HSE12 gives sodium hydrosulfide (P2_1/m) a theoretical smallest direct gap of 4.724 eV.

r2SCAN+D4 gives aluminum phosphate (I-4) a theoretical smallest direct gap of 6.641 eV.